Within PBEsol, S interstitial at a prismatic ⟨a⟩ edge dislocation in Ru (#194) (Burgers vector 1/3⟨11-20⟩, line along [0001], glide plane (1-100), one defect per 8.5 Å of line) (remark: the same calculation in r2SCAN missed its lab check in other metals) is found to have a binding energy to the dislocation (positive = attractive) of 5.03 eV.

Within r2SCAN, Lomer edge dislocation with an Ni interstitial in Si (#227) (Burgers vector 1/2⟨110⟩, line along ⟨110⟩, glide plane (001), core structure: 5/7 ring, one defect per 15.4 Å of line) (remark: this method missed its lab check; the crystal between the cell's cores is strongly sheared) is found to have an E_b to the dislocation (E_b > 0 attractive), E_F − E_VBM = 0.21 eV of 0.41 eV and an E_b to the dislocation (E_b > 0 attractive), E_F − E_VBM = 0.54 eV of 0.41 eV.

Ag on Nb's site at the 1/2⟨111⟩ edge dislocation in Nb (Im-3m) (Burgers vector 1/2⟨111⟩, line along ⟨112⟩, glide plane (110), one defect per 8.0 Å of line) was studied in r2SCAN on PBEsol geometries (remark: this method missed its lab check in other metals), where its binding energy to the dislocation (positive = attractive) equals 0.06 eV.

Ni_Ga at an a-type edge threading dislocation in gallium nitride GaN (#186) (Burgers vector 1/3⟨11-20⟩, line along [0001], glide plane (1-100), core structure: 5/7 ring, one defect per 10.4 Å of line) was studied in HSE06 on r2SCAN geometries (remark: the same calculation in r2SCAN missed its lab check in Si), where its binding energy of the defect to the dislocation, positive for attraction, Fermi level 51% of the way from VBM to CBM, charge state +1 at the core vs 0 in the bulk equals 2.08 eV and its defect–dislocation interaction energy at defect charge q = 0, with attraction counted as positive equals 2.03 eV.

Oxygen on the arsenic sublattice at the As-core 90° Shockley partial dislocation in gallium arsenide GaAs (#216) (Burgers vector 1/6⟨112⟩, line along ⟨110⟩, glide plane (111), core structure: glide set, with the double-period reconstruction, one defect per 16.0 Å of line) was studied in HSE06 on r2SCAN geometries (remark: the same calculation in r2SCAN missed its lab check in Si; includes the potential of a charged line, which depends on the cell), where its E_b to the dislocation (E_b > 0 attractive), E_F − E_VBM = 0.25 eV equals 1.16 eV and its E_b to the dislocation (E_b > 0 attractive), E_F − E_VBM = 1.11 eV equals 2.92 eV.

Os on Ir's site at the 1/2⟨110⟩ 60° dislocation in Ir (Fm-3m) (Burgers vector 1/2⟨110⟩, line along ⟨110⟩, glide plane (111), one defect per 8.1 Å of line) was studied in r2SCAN on PBEsol geometries (remark: this method missed its lab check in other metals), where its binding energy to the dislocation (positive = attractive) equals 0.04 eV.

Ge-site P impurity at the 30-degree Shockley partial dislocation in Ge (#227) (Burgers vector 1/6⟨112⟩, line along ⟨110⟩, glide plane (111), core structure: glide set, with its core atoms paired along the line, one defect per 16.1 Å of line) was studied in HSE06 on r2SCAN geometries (remark: the same calculation in r2SCAN missed its lab check in Si; an electronic state is unsure), where its E_b to the dislocation (E_b > 0 attractive), E_F − E_VBM = 0.11 eV equals 0.30 eV and its E_b to the dislocation (E_b > 0 attractive), E_F − E_VBM = 0.61 eV equals 0.30 eV.

W-site Ag impurity at the edge dislocation (b = 1/2⟨111⟩) in W (#229) (Burgers vector 1/2⟨111⟩, line along ⟨112⟩, glide plane (110), one defect per 7.7 Å of line) was studied in r2SCAN on PBEsol geometries (remark: this method missed its lab check), where its binding energy to the dislocation (positive = attractive) equals 1.39 eV.

Si_Al at an a-type edge threading dislocation in aluminum nitride AlN (#186) (Burgers vector 1/3⟨11-20⟩, line along [0001], glide plane (1-100), core structure: 4 ring, one defect per 10.0 Å of line) was studied in HSE06 on r2SCAN geometries (remark: the same calculation in r2SCAN missed its lab check in Si; the clean core has a lower form, which was corrected for), where its defect–dislocation interaction energy at defect charge q = +1, with attraction counted as positive equals 0.84 eV.

Within HSE06 on r2SCAN geometries, B on C's site at the Si core of the basal 30° Shockley partial in SiC (P63mc) (4H polytype, Burgers vector 1/3⟨1-100⟩, line along ⟨11-20⟩, glide plane (0001), core structure: glide set, with its core atoms paired along the line, one defect per 12.3 Å of line) (remark: the same calculation in r2SCAN missed its lab check in Si) is found to have an E_b to the dislocation (E_b > 0 attractive), E_F − E_VBM = 0.72 eV of 1.74 eV and an E_b to the dislocation (E_b > 0 attractive), E_F − E_VBM = 2.96 eV of 0.54 eV.

Ru on Co's site at the prismatic ⟨a⟩ edge dislocation in Co (P63/mmc) (Burgers vector 1/3⟨11-20⟩, line along [0001], glide plane (1-100), one defect per 8.2 Å of line) was studied in RPBE (remark: the same calculation in r2SCAN missed its lab check in other metals), where its binding energy to the dislocation (positive = attractive) equals 0.47 eV.

Substitutional Pd on the Mo site at the 1/2⟨111⟩ screw dislocation in Mo (#229) (Burgers vector 1/2⟨111⟩, line along ⟨111⟩, one defect per 8.1 Å of line) was studied in r2SCAN on PBEsol geometries (remark: this method missed its lab check in other metals), where its binding energy to the dislocation (positive = attractive) equals 1.01 eV.

C-site N impurity at the 30-degree Shockley partial dislocation in C (#227) (Burgers vector 1/6⟨112⟩, line along ⟨110⟩, glide plane (111), core structure: glide set, with its core atoms paired along the line, one defect per 10.1 Å of line) was studied in r2SCAN (remark: this method missed its lab check in Si), where its binding energy to the dislocation (positive = attractive) for a mid-gap Fermi level, charge state 0 at the core and +1 in the bulk equals 2.33 eV, its defect–dislocation interaction energy at defect charge q = +1, with attraction counted as positive equals 0.75 eV, its defect–dislocation interaction energy at defect charge q = 0, with attraction counted as positive equals 2.94 eV and its defect–dislocation interaction energy at defect charge q = -1, with attraction counted as positive equals 4.07 eV.

Ta solute substituting for Al at the 60° dislocation with Burgers vector 1/2⟨110⟩ in Al (#225) (Burgers vector 1/2⟨110⟩, line along ⟨110⟩, glide plane (111), one defect per 8.5 Å of line) was studied in r2SCAN on PBEsol geometries (remark: this method missed its lab check; only the best place tried, as it's hardly bound or is repelled), where its binding energy to the dislocation (positive = attractive) equals -0.01 eV.

Within RPBE on PBEsol geometries, Ti-site Ag at an ⟨a⟩ edge dislocation of the prismatic slip system in Ti (#194) (Burgers vector 1/3⟨11-20⟩, line along [0001], glide plane (1-100), one defect per 9.2 Å of line) (remark: the same calculation in r2SCAN missed its lab check in other metals) is found to have a binding energy to the dislocation (positive = attractive) of 0.32 eV.

Within r2SCAN, Be substituting for In at the P core of a 30° Shockley partial in indium phosphide InP (#216) (Burgers vector 1/6⟨112⟩, line along ⟨110⟩, glide plane (111), core structure: glide set, with its core atoms paired along the line, one defect per 16.7 Å of line) (remark: this method missed its lab check in Si; includes the potential of a charged line, which depends on the cell) is found to have a defect–dislocation interaction energy at defect charge q = -1, with attraction counted as positive of 0.28 eV.

Within RPBE on PBEsol geometries, B_i at the pure edge dislocation, b = (1/2)⟨111⟩, in Ta (#229) (Burgers vector 1/2⟨111⟩, line along ⟨112⟩, glide plane (110), one defect per 8.0 Å of line) (remark: the same calculation in r2SCAN missed its lab check) is found to have a binding energy to the dislocation (positive = attractive) of 0.82 eV.

Cr solute substituting for Cu at the 60° dislocation with Burgers vector 1/2⟨110⟩ in Cu (#225) (Burgers vector 1/2⟨110⟩, line along ⟨110⟩, glide plane (111), one defect per 7.6 Å of line) was studied in r2SCAN on PBEsol geometries (remark: this method missed its lab check), where its binding energy to the dislocation (positive = attractive) equals 0.20 eV.